DFT results

GAM run on InGa3AlSb5 (Cm, #8) (remark: doubtful: it includes the strain energy of another functional's geometry) finished: formation energy = -0.01 eV per atom
r2SCAN run on MoRu6Al5 (Immm), (001) surface, 12.7 Å film finished: mean distance to the nearest neighbour = 2.566 Å, distance between the film's outermost nuclei = 10.62 Å, shortest distance between two atoms = 2.524 Å
HSE06 run on MgCr3VS8 (R3m), Ti substituting for Cr, 1 in 6 finished: theoretical widest gap near the Fermi level = 1.006 eV, theoretical gap between filled and empty levels = 1.006 eV, net spin moment of the cell = 16 μB, largest spin moment on one atom = 3.031 μB
TM run on TaNb5As2P4 (P1, #1), substitutional Ti on the Ta site, site fraction 1/4 (remark: doubtful: it includes the strain energy of another functional's geometry) finished: substitution energy = -0.23 eV
HSE06 run on Ca5LaN4 (C2/m) (remark: doubtful: it includes the strain energy of another functional's geometry) finished: formation energy = -0.79 eV per atom
PBEsol run on Ta2O5 (Cmmm, #65), neutral Ta monovacancy, supercell size: 28 atoms, chemical potential limit: Ta-rich (remark: doubtful) finished: formation energy = 13.54 eV
HSE06 run on Nb3Ru4In (R-3m, #166) finished: density of states within about 0.4 eV of the Fermi level = 0.800 states/eV per atom
HSE06 run on Ta2PdC (R-3m, #166), neutral Pd on the Ta site, calculated in a cell of 28 atoms finished: density of states within about 0.4 eV of the Fermi level = 0.403 states/eV per atom
PBEsol run on Ni7Ge4 (P-6m2, #187), neutral Ni on the Ge site (10-fold site), supercell size: 33 atoms, chemical potential limit: Ni-rich finished: formation energy = -0.59 eV
r2SCAN+rVV10 run on Ba2CN2Br2 (C2/m, #12), neutral Ba monovacancy, calculated in a cell of 28 atoms finished: net spin moment of the cell = 2 μB, largest spin moment on one atom = 0.238 μB
HSE06 run on MgZn2Te3 (Cc, #9), (010)-oriented surface, 13.2 Å thin film finished: theoretical band gap = 2.75 eV
HSE06 run on RaRhF6 (R-3m, #166), (11-20)-oriented surface, 11.4 Å thin film finished: theoretical band gap = 1.67 eV